Computed values

Crystal & Space group & Theory & Remark & Energy of mixing ΔE_mix (reference states: Pd₂PTe₃ and Pt₂PTe₃, both in space group P-3m1) [meV/atom] \\
\hline
PtPd₃P₂Te₆ & P-3m1 & HSE12 & doubtful: it includes the strain energy of another functional's geometry & 5.412 \\